{"formula": "ordered Ba₀.₈Ca₀.₂Te", "sg": "I4/mmm, tetragonal", "xc": "DFT-HSE06", "theoretical energy gap [eV]": 2.24}
{"formula": "wurtzite ZnS", "sg": "P63mc", "case": "+1.5% shear strain between [0001] and [1-100]", "xc": "DFT-r2SCAN", "theoretical energy gap [eV]": 2.77, "measured": "unstrained ZnS (2H, P63mc): band gap = 3.91 eV (2 K, gap at Gamma)"}
{"formula": "ordered MgMnSi₀.₅Ge₀.₅", "sg": "Imma, orthorhombic", "xc": "DFT-HSE06", "remark": "not the ground state", "theoretical energy gap [eV]": 0.00}
{"formula": "ordered Cd₀.₂₅Hg₀.₇₅Te", "sg": "I-42m, tetragonal", "xc": "r2SCAN0", "theoretical energy gap [eV]": 1.01}
{"formula": "tetragonal GeO₂", "xc": "GLLB-SC", "theoretical energy gap [eV]": 3.57, "measured": "band gap = 4.68 eV (rutile)"}
{"formula": "ordered Al₀.₂Ga₀.₈N", "sg": "I4/m, tetragonal", "xc": "DFT-HSE06", "theoretical energy gap [eV]": 2.47, "measured": "Al0.2Ga0.8N (alloy, P63mc): optical gap = 3.88 eV (film, 298 K, n-type, on sapphire, transmission cut-off near 320 nm, optical transmission)"}
{"formula": "CaPt₃B₂", "sg": "P6/mmm, hexagonal", "xc": "DFT-HSE06", "theoretical energy gap [eV]": 0.00}
{"formula": "VWCo₂Sb₂", "sg": "P-4m2, tetragonal", "xc": "DFT-HSE06", "theoretical energy gap [eV]": 0.00}